crystal; space group; case; theory; remark; result
SiO2 on Si(001); -; "Si atom (bonded to 3 O at 1.64 to 1.69 Å and 1 S at 2.00 Å; bonded to the added S; 3.1 Å into the amorphous SiO2 from the interface) at a Si dangling bond (backed by three O) with added S (charge -1; 2.9 Å into the amorphous SiO2 from the interface) in a stack"; DFT-HSE06; one small model of the interface; ground-state IAO charge of Si 1.46 e
excess Ni atom in borophosphosilicate glass with B/Si = 3/14 and P/Si = 2/14; -; net charge 0, mean of per-cell minimum-energy sites; r2SCAN+rVV10 on r2SCAN geometries; "not checked against measurements; the glass is a bond-switching model"; "dissolution energy relative to bulk Ni 2.53 eV; incorporation energy relative to an isolated Ni atom -2.32 eV"
CuAl₂; I4/mcm; Si_Cu + C_i defect complex, θ structure, 96-site cell, d = 5.62 Å, no host atom neighbouring both, C with 4 Al neighbours; DFT-r2SCAN; -; "relaxation volume change ΔV_rel on pairing 0.0 Å^3; maximum host-atom displacement 0.18 Å; Bader charge on Si -2.07 e; shortest Si-Cu interatomic distance 2.34 Å; off-center displacement of Si 0.01 Å; Bader charge on C -2.61 e"
low-density amorphous InGaZnO₄ (5.24 g/cm³); -; "O atom (of a hydroxyl; neighbours Zn at 1.96 Å (which has 4 O), In at 2.13 Å (5 O); H at 0.966 Å; 0.97 Å from the defect) at interstitial H (charge +1; as a hydroxyl; nearest metals Zn at 2.5 Å, In at 2.7 Å, Ga at 3.2 Å, Ga at 3.4 Å and Zn at 3.5 Å), spectral broadening 1 eV, measured ZnO peak used as the energy calibration standard"; r2SCAN with half a core hole; "not checked against measurements; a learned potential made the glass"; "O K-edge XANES peak height (absolute cross section, peak 1 of 4) 1.24 Mb; oxygen K-edge photoabsorption cross section at peak 2 of 4 0.95 Mb; absolute height of the 3rd of 4 oxygen K-edge absorption peaks 0.63 Mb; O K-edge XAS peak cross-section (peak 4 of 4) 0.61 Mb"
Ga₂O₃ in the amorphous phase; -; Ga atom (bonded to 5 O at 1.89 to 2.00 Å), non-defective cell, melt-quench realization 8; DFT-r2SCAN; "such values missed their lab check; a learned potential made the glass"; "nuclear quadrupole coupling constant C_Q of ⁷¹Ga -16.3 MHz; electric-field-gradient (EFG) asymmetry η 0.44"
glassy ZrF₄; -; reaction Zr* + 4 F* + 2 HNMe2(g) → Zr vacancy + ZrF2(NMe2)2(g) + 2 HF(g) at a top Zr atom (originally bonded to 6 F), periodic surface cell, 1.39 nm² in area; r2SCAN+rVV10; "this method missed its lab check on which materials etch; one site of one small amorphous model"; total reaction energy per atom removed 5.29 eV
hydroxylated wurtzite ZnO(0001), with 5.6 bridging OH per nm²; -; "N atom (in C4H13N2Si; bonded to 2 C and Si; one of 2 alike) of the adsorbed product of the step O-H* + SiH(NMe2)3 → O-SiH(NMe2)2* + HNMe2, coverage 0.92 per nm²"; PBEsol ΔSCF on r2SCAN+rVV10 geometries; "its lab check passed, but had no case like this; the slab has an unscreened polarization field; the slab's own field lowers the top's lines by roughly 0.2 eV against the substrate's; the product may have lower forms"; N 1s core-level binding energy (CLBE, from the surface's pre-adsorption vacuum level, aligned to one measured peak) 402.35 eV
interstitially dissolved N at the Σ5 (210)[001] symmetric tilt GB of fcc Cu; -; GB doped with 1 N per 0.14 nm², tension along z (GB normal) at 0 K, ε_xx = ε_yy = 0, 30-site bicrystal, min. width 3.6 Å, inter-GB distance 12 Å, ε_zz referred to the undoped bicrystal length, σ_zz > 0 for tension; DFT-r2SCAN; "not fully relaxed; a rearranged structure's, as it has already given way in part"; "normal stress σ at a strain of 27% 11.9 GPa; normal stress σ at a strain of 36% 11.2 GPa"
Si₃H₈(ads) → SiH₃SiH₂SiH₂(ads) + H(ads) on WSi₂(112) (tetragonal, Si termination, Br precoverage 6.4 nm⁻²); -; slab area 1.24 × 10⁻¹⁴ cm² per cell; r2SCAN+rVV10//rev-vdW-DF2; "the same calculation in rev-vdW-DF2 missed its lab check on clean surfaces' barriers; the surface itself rearranges; the layer has a lower arrangement that the search missed; the layer rearranges into a higher form than its reference, and a lower one may exist; the saddle is mainly another motion than the bond's breaking"; activation barrier relative to the adsorbed reactant 1.08 eV
rock salt ZnO with S on 2.08% of the anion sites; -; stress-free, Zn48O47S cell; DFT-r2SCAN; not checked against measurements; lattice constant a 4.286 Å
titanium-doped ZrO₂, antipolar orthorhombic phase (Pbca), dopant concentration 12.5% of cation sites; -; ε_xx = ε_yy = 0% referred to the polar phase's (001) plane, this phase's own lowest-energy orientation, one SQS realization, Zr₂₈Ti₄O₆₄; HSE06 on r2SCAN+rVV10 geometries; not checked against measurements; theoretical electronic band gap (counting any defect levels) 4.58 eV
Al; Fm3̄m; Fe diffusion via vacancies, occupying the Al lattice site, associated with a missing Al atom; PBEsol on r2SCAN geometries; not checked against measurements; "E_m (3D) 1.36 eV; E_saddle,max (solute hops) − E_min (solute–vacancy pair) 1.36 eV; solute–vacancy binding energy (positive = attractive) 0.01 eV"
As vacancy near the interface of In₀.₅Ga₀.₅P strained in-plane to the GaAs(001) lattice; -; in GaAs, 7.7 Å from interface 1, bonded to 4 Ga atoms; DFT-HSE06; "one site in one model; the defect moves or rebonds away from this site"; "net spin moment of the cell at charge -2 1 Bohr magnetons; shortest distance between Ga atoms on opposite sides of the vacancy, charge state -2 2.47 Å; largest local magnetic moment by Hirshfeld analysis, on Ga, charge state -2 0.19 Bohr magnetons"
α-cristobalite SiO2(101) with 4.9 single silanols per nm²; -; "surface O atom (bonded to H and Si, and to Ga of the adsorbate; donating an H bond to O; 0.1 Å below the adsorbate-free surface's top heavy atom) beside the adsorbed product of the step O-GaEt2* + O3 → O-GaEt(OOOEt)* (earlier: GaEt3 binds at O-H and loses Et as C2H6), coverage 0.61 per nm²"; PBEsol ΔSCF on r2SCAN+rVV10 geometries; "its lab check passed, but had no case like this; the product may have lower forms"; "O 1s core-level binding energy (CLBE, from the surface's pre-adsorption vacuum level, aligned to one measured peak) 539.28 eV; O 1s BE shift from the substrate signal 1.33 eV"
amorphous phase of In-Ga-Zn-O with 1:4:1 cation stoichiometry; -; "Ga atom (bonded to 4 O; 3.57 Å from the defect) at an O vacancy (charge 0; the missing O was bonded to 3 Ga; nearest metals Ga at 1.5 Å, Ga at 1.6 Å, Ga at 2.6 Å, Ga at 3.5 Å and Zn at 3.5 Å)"; DFT-r2SCAN; "such values missed their lab check; a learned potential made the glass; the sign means little, as η is near 1"; "nuclear quadrupole coupling constant C_Q of ⁷¹Ga -13.2 MHz; electric-field-gradient (EFG) asymmetry η 0.97"
LaAlO₃ glass; -; reaction La-O + HBr → La-Br + H-O of one molecule with one La-O bond, at one 2.45 Å bond picked for a low transition state, with the attacked La bonded to 7 O, and the leaving O to 1 Al and 2 La at angles of 96° and 122° to the bond, before the molecule comes; r2SCAN+rVV10; a learned potential made the glass; "Bader effective charge of the La being attacked 2.19 e; AIM charge on the departing oxygen atom -1.51 e"